Compound  Space group  Case  measured  Theory  Remark  Result
WSiC<sub>2</sub>  P6<sub>3</sub>mc, no. 186  -1.5% uniaxial strain along [0001]  -  LAK  -  DOS within ~0.2 eV of E<sub>F</sub> 0.427 states/eV per atom
AgCu<sub>2</sub>Co<sub>2</sub>  R3m, no. 160  on the lattice of AgCu2Al2  -  vdW-DF-cx  -  DOS within ~0.2 eV of E<sub>F</sub> 1.237 states/eV per atom; spin polarisation in the vicinity of the Fermi level -74.34 %; largest on-site spin moment 1.735 Bohr magnetons
WVS2Se2  P3m1  -  -  LDA  -  net magnetic moment μ 0.07 μB/atom
MoCoSi  F-43m  -  -  LDA  -  enthalpy of formation -0.30 eV per atom
Ge3SnO8  P2/m  -  -  PBEsol  doubtful  total (electronic + ionic) dielectric constant 13.8
tantalum diselenide  -  isolated sheet  -  PBEsol  -  lowest zone-center optical phonon frequency (negative if imaginary) 135.0 1/cm
hexagonal diamond silicon  P6<sub>3</sub>/mmc, no. 194  -  Si (diamond cubic, Fd-3m): shear modulus = 63.7 GPa (300 K, square root of c44(c11-c12)/2 from single-crystal constants); Si (phase not stated): Young's modulus = 160 GPa (membrane material)  PBE  -  modulus of rigidity (Hill average) 61.80 GPa; aggregate Young's modulus Y (VRH) 150.5 GPa; second-order elastic constant C<sub>11</sub> 181.8 GPa; second-order elastic constant C<sub>12</sub> 48.92 GPa; second-order elastic constant C<sub>13</sub> 33.34 GPa
CdCO3  Pnma  on the lattice of SrCO3  -  PBE  -  average electron effective mass 0.62 m0
GeBi<sub>2</sub>Sb<sub>2</sub>Te<sub>7</sub>  P3m1, no. 156  -  -  LDA  -  average volume per atom 30.7 Å3/atom
Sc<sub>2</sub>Al<sub>3</sub>B<sub>3</sub>N<sub>8</sub>  Pm, no. 6  at 8 GPa  -  mBJ  -  calculated direct band gap 3.091 eV
2H-WSSe  P6<sub>3</sub>mc, no. 186  -2% biaxial strain in the (0001) plane  -  PET-OMAD-S+D3(BJ) (machine-learned potential)  -  energy difference ΔE with respect to the unstrained lattice 13.45 meV atom⁻¹; mean biaxial stress (tension positive) -6.307 GPa
Ba<sub>3</sub>HfZr<sub>2</sub>O<sub>9</sub>  Cmmm, no. 65  -  -  PBEsol+U  -  calculated VBM–CBM gap 3.14 eV
Mo2SeTe3  -  sheet  -  HSE06  doubtful  ionization potential 5.47 eV
strontium lanthanum gallate  I4mm, no. 107  +2% uniaxial strain along [110]  -  PBE0@PBE  -  calculated direct band gap 6.178 eV
fluorite-type ScH2  Fm-3m  -  -  LDA  -  DOS within ~0.2 eV of E<sub>F</sub> 0.247 states/eV per atom; mean Fermi velocity ⟨v<sub>F</sub>⟩ 5.406 10⁵ m/s
HfZrSi2S8  I-4m2  -  -  PBEsol  -  average electron effective mass 0.35 m0
wurtzite GaSb  P63mc  -  -  WC  -  lowest zone-center optical phonon frequency (negative if imaginary) 37.34 1/cm
CdZn<sub>3</sub>O<sub>4</sub>  Amm2, no. 38  -  -  PBE  doubtful: the gap is so narrow that the bands may be inverted  harmonic mean of the directional hole effective masses 0.181 m0
TiSi<sub>3</sub>C<sub>4</sub>  R3m, no. 160  -  -  PET-OMAD-S+D3(BJ) (machine-learned potential)  -  second-order elastic constant C<sub>44</sub> 40.64 GPa; Voigt-Reuss-Hill Poisson ratio ν<sub>VRH</sub> 0.307
cobalt(II) selenide  Fm-3m, no. 225  at 3 GPa  CoSe (B8, P63/mmc) at ambient pressure: density = 7.647 g/cm³  PBEsol  -  cell parameter a 4.813 Å; ρ<sub>calc</sub> 8.215 g/cm3; average distance from each atom to its closest neighbor 2.407 Å
L12 lanthanum tristannide  -  -  band gap = 0 eV (a metal, no gap)  WC  -  calculated VBM–CBM gap 0.00 eV
MgZnSiO4  Imma  +2.4% uniaxial strain along [010]  -  rigid-ion Morse (force field)  -  average volume per atom 9.6 Å3/atom
gallium telluride  R3m, no. 160  -  -  PBE  doubtful: it includes the strain energy of another functional's geometry  energy per atom referenced to the P63/mmc structure -0.63 meV atom⁻¹
Ba<sub>2</sub>NbSnO<sub>6</sub>  P4/mmm, no. 123  -  -  MACE-MPA-0 (machine-learned potential)  without LO-TO splitting  highest optical phonon frequency at Γ 497 1/cm